Calculated properties

When In2SiS (space group R-3m) is calculated with HSE03 (remark: without LO-TO splitting), the highest-frequency Γ mode without LO–TO splitting is 248 cm-1.
We ran r²SCAN+rVV10 on NaBaAgHfSe4 (space group I-4) and found that its CBM effective mass is 1.19 m_0.
When strontium platinum arsenide (SrPtAs2) (space group P2/m) is calculated with OFR2, the DOS within ~0.2 eV of E_F is 0.108 states/eV per atom.
When In2Al3Sb5 (space group R3m) is calculated with r2SCAN, the ΔE_f is -0.2 eV per atom.
We ran r2SCAN on the Mn-Pt compound MnPt5 (space group Cmmm) and found that its ρ_calc is 18.89 g/cc, its mean NN distance is 2.740 Å, its unit-cell parameter a is 3.903 Å, its b-axis lattice constant is 11.85 Å, its cell length c is 3.917 Å and its mean Mn-site bond distance (CN = 12) is 2.759 Å.
When barium gold cadmium arsenide (Ba3Au2Cd2As4) (space group P-3m1) (same cell size and shape as Ba3Au2Zn2As4) is calculated with r2SCAN, the mean NN distance is 2.834 Å and the mean Cd-site bond distance (CN = 4) is 2.736 Å.
We ran r2SCAN on lithium indium ditelluride (space group P-3m1) (+1.5% strain applied along the [11-20] axis) and found that its ΔE vs. the undeformed cell is 0.954 meV atom⁻¹ and its longitudinal stress in uniaxial tension (+) or compression (−) is 0.722 GPa.
We ran GLLB-SC on HfTiN2O (space group I4mm) ((110)-plane biaxial strain: +1.6%, cell clamped out of plane) and found that its calculated energy band gap is 2.3 eV.
We ran PET-MAD-S 1.6 (machine-learned potential) on potassium hexafluoroniobate(V) (space group Fm-3m) and found that its ΔE_f is -3.4 eV per atom.
When In2GaAsSb2 (space group P3m1) (under biaxial strain of +0.75% in the (0001) plane) is calculated with PBEsol, the volume per atom is 31 Å³/atom.
When the Ti-Cr compound TiCr2 (space group Fd-3m) (+1% strain along the [111] axis, no transverse cell relaxation) is calculated with AM05, the DOS within ~0.2 eV of E_F is 0.547 states/eV per atom.
We ran r2SCAN on Y2CoNiIn4 (space group Amm2) and found that its average distance d_avg from Co to the 9 nearest atoms is 2.805 Å.
We ran r2SCAN on gold gallium sulfide (AuGaS2) (space group R-3m) and found that its direction-averaged hole mass m_h (harmonic mean) is 0.551 m_0, its Hill shear modulus is 25.72 GPa, its VRH-averaged elastic modulus E is 69.94 GPa, its C11 is 109.5 GPa and its C12 is 41.03 GPa.
When cesium lithium silver telluride (CsLiAg2Te2) (space group P-3m1) is calculated with SevenNet-0+D3(BJ) (machine-learned potential) (remark: without LO-TO splitting), the highest-frequency Γ mode without LO–TO splitting is 194 cm-1.
When LaSc2NC2 (space group P-3m1) is calculated with MACE-MPA-0 (machine-learned potential), the Hill shear modulus is 67.65 GPa, the VRH-averaged elastic modulus E is 173.9 GPa, the C11 is 211.4 GPa, the C12 is 82.38 GPa, the C13 is 92.04 GPa and the C33 is 272.5 GPa.
When the Sc-Rh-Fe-Cd compound ScRhFeCd (space group F-43m) is calculated with r2SCAN, the ΔE_f is -0.2 eV per atom.